At the r2SCAN on HSE06 geometries level, substitutional C on the O site in baddeleyite (zirconium oxide) (charge +2, spin 1, on the O site with 3 Zr at a mean 2.09 Å, about C1 symmetry, nucleus: Zr with 6 O at 2.03 to 2.19 Å and 1 C at 2.40 Å, 2.4 Å from the atom with the most spin) (remark: this charge is never the stable one; the ground state is unsure) shows a quadrupole coupling eQVzz/h of ⁹¹Zr of 38.6 MHz and a net spin on the atom (in its Voronoi cell) of 0.084 electrons.
At the DD-PBE0 on HSE06 geometries level, a H interstitial defect in HZO (Pc) (polar orthorhombic phase, Hf and Zr in alternate (001) planes, charge 0, spin 1/2, about C1 symmetry, nucleus: Zr with 7 O at 2.03 to 2.29 Å, 3.55 Å from the atom with the most spin) (remark: not checked against measurements; this charge is never the stable one) shows a quadrupole coupling eQVzz/h of ⁹¹Zr of 21.1 MHz.